Task: estimate the OFR2 result for the point defect Zr_Ti in TiTa2Nb5 (space group I4/mmm) (sublattice concentration 1/4).
Answer: density of states within about 0.4 eV of the Fermi energy 1.522 states/eV per atom